Computed values

When the (102) facet of Li2Ta3N5 (space group C2/m) is calculated with r2SCAN, the electron work function is 2.97 eV.
When the (001) facet of Y5MgTe4 (space group I4/m) is calculated with r2SCAN+rVV10, the electron work function is 3.21 eV.
We ran r2SCAN on the (001) facet of LuRu2Si2 (space group I4/mmm) and found that its electron work function is 2.69 eV.
We ran r2SCAN+rVV10 on the (40-1) facet of BaCu2Sn2 (space group C2/m) and found that its electron work function is 3.34 eV.
We ran r2SCAN on the (211) facet of Nb6FeAl (space group Pm-3) and found that its electron work function is 3.92 eV.
We ran r2SCAN+rVV10 on the (0001) facet of Ge2Te3 (space group P-31m) and found that its electron work function is 5.07 eV.
We ran r2SCAN on the (213) facet of Nb4MoMn (space group P4/mmm) (treated as non-magnetic) and found that its electron work function is 3.75 eV.
When the (011) facet of HoCd3Pb (space group Imma) is calculated with r2SCAN, the electron work function is 4.18 eV.
When the (331) facet of RhIrIn2 (space group Fm-3m) is calculated with r2SCAN, the electron work function is 4.68 eV.
When the (001) facet of HfTaAs (space group Pnma) is calculated with r2SCAN, the electron work function is 4.15 eV.
When the (011) facet of Li2Sm2Si3 (space group Cmcm) is calculated with r2SCAN, the electron work function is 3.18 eV.
When the (001) facet of Nb4Cr2Si5 (space group Ibam) is calculated with r2SCAN, the electron work function is 3.91 eV.
We ran r2SCAN on the (110) facet of FeSi-type TcSi and found that its electron work function is 4.97 eV.
When the (331) facet of Mg2Ir6B (space group Fm-3m) is calculated with r2SCAN, the electron work function is 4.73 eV.
We ran r2SCAN on the (21-30) facet of Zr2GaN (space group P6_3/mmc) and found that its electron work function is 3.08 eV.
When the (001) facet of SrLa5In6 (space group Immm) is calculated with r2SCAN, the electron work function is 3.08 eV.
When the (10-11) facet of Zr2TlN MAX phase is calculated with r2SCAN, the electron work function is 3.77 eV.
We ran r2SCAN on the (01-12) facet of MgPd2Sn2 (space group P-3m1) and found that its electron work function is 4.41 eV.
When the (100) surface of Mn6Co5Ge (space group Cmmm) is calculated with r2SCAN, the electron work function is 4.39 eV.
When the (0001) facet of Sb4Te2Se (space group R-3m) is calculated with r2SCAN+rVV10, the electron work function is 4.31 eV.
When the (110) facet of Na2PdP (space group Cmcm) is calculated with PBEsol, the electron work function is 2.66 eV.
When the (211) facet of iridium is calculated with r2SCAN, the electron work function is 5.29 eV. When Ir (fcc, Fm-3m) is measured, the work function is 5.27 eV (298 K).
When the (114) facet of CaZn2Ge2 (space group I4/mmm) is calculated with r2SCAN, the electron work function is 3.91 eV.
We ran r2SCAN on the (120) facet of VNi2P3 (space group Pmc2_1) (treated as non-magnetic) and found that its electron work function is 4.97 eV.